DFT results

ordered Cd0.5Hg0.5S0.5Se0.5 in R3m, (11-20) slab, thickness t = 6.3 Å by LDA -> surface energy 0.41 J m⁻²
hcp magnesium, (0001) slab, thickness t = 5.2 Å by EAM (force field) -> surface energy 0.36 J m⁻² [measured: Mg (P63/mmc): mean surface energy = 0.79 J/m²]
vacancy-ordered double perovskite cesium tellurium chloride, (111) slab, thickness t = 18.1 Å by MACE-MPA-0 (machine-learned potential) -> surface energy 0.07 J m⁻²
4H-gold, (0001) slab, thickness t = 11.9 Å by EAM (force field) -> surface energy 0.78 J m⁻² [measured: Au (fcc, Fm-3m): mean surface energy = 1.4 J/m²]
ordered TiNiGe0.5Si0.5 in Pmn21, (100) slab, thickness t = 5.5 Å by SevenNet-l3i5 (machine-learned potential) -> surface energy 1.92 J m⁻²
CoNiB2 in P21/m, (001) surface, 10.7 Å film by SevenNet-l3i5 (machine-learned potential) -> surface energy 2.00 J m⁻²
HgY in Pm-3m, (110) slab, thickness t = 7.8 Å by r2SCAN -> surface energy 1.01 J m⁻²
MnP-type nickel monosilicide, (001) slab, thickness t = 11.0 Å by PBEsol -> surface energy 2.13 J m⁻²